Calculated properties

crystal, case, functional, remark, thermodynamic threshold energy at 0 K [eV]
gas-phase ion-pair formation e⁻ + Hf(NMe2)3(O2CH) → Hf(NMe2)2(O2CH)⁺ + NMe2⁻ + e⁻, -, r2SCAN-D4//ωB97X-D3(BJ), not checked against measurements, 8.68
the gas-phase ion-pair formation e⁻ + Cr(CO)4(PH3) → Cr(CO)3(PH3)⁻ + CO⁺ + e⁻, -, B2GP-PLYP-D3(BJ)//ωB97X-D3(BJ), not checked against measurements; spin-contaminated, 15.26
the gas-phase dissociative ionization e⁻ + VH(vinyl)3 → VH(vinyl)2 + C2H3⁺ + 2 e⁻, -, ωB97M-V//ωB97X-D3(BJ), "not checked against measurements; unsure, as CCSD(T) disagrees", 10.49
gas-phase ion-pair formation e⁻ + MnCp(CO)(PF3) → MnCp(PF3)⁻ + CO⁺ + e⁻, -, r2SCAN-D4//ωB97X-D3(BJ), not checked against measurements; a ground state's spin is unsure, 14.41
gas-phase reaction e + GeF₄(OH₂) → GeF₃(OH₂) + F⁺ + 2e, -, CCSD(T)//ωB97X-D3(BJ), not checked against measurements, 22.70
gas-phase dissociative electron attachment e⁻ + HfCp(NMe2) → HfCp⁻ + NMe2, -, CCSD(T)//ωB97X-D3(BJ), not checked against measurements; spin-contaminated, 3.43
the gas-phase ion-pair formation e⁻ + Hf(OMe)4(NMe3) → Hf(OMe)3(NMe3)⁺ + OCH3⁻ + e⁻, -, B2GP-PLYP-D3(BJ)//ωB97X-D3(BJ), not checked against measurements, 7.48
gas-phase reaction e + TaF₅(NH₃) → TaF₄(NH₃) + F⁺ + 2e, -, CCSD(T)//ωB97X-D3(BJ), not checked against measurements, 23.69
gas-phase ion-pair formation e⁻ + MnCp(CO)(CNMe) → MnCp(CO)⁺ + CNMe⁻ (as loosely held pieces) + e⁻, CNMe: methyl isocyanide, PBE0-D3(BJ)//ωB97X-D3(BJ), not checked against measurements; a ground state's spin is unsure, 7.66
gas-phase dissociative electron attachment e⁻ + HfCp(NMe2) → Hf(NMe2) + Cp⁻, -, CCSD(T)//ωB97X-D3(BJ), not checked against measurements, 2.36
the gas-phase ion-pair formation e⁻ + NbCl4(OSiMe3) → NbCl3(OSiMe3)⁺ + Cl⁻ + e⁻, -, r2SCAN-D4//ωB97X-D3(BJ), not checked against measurements, 6.42
the gas-phase dissociative ionization e⁻ + ScCl3(PMe3) → ScCl3⁺ + PMe3 + 2 e⁻, -, B2GP-PLYP-D3(BJ)//ωB97X-D3(BJ), not checked against measurements, 12.67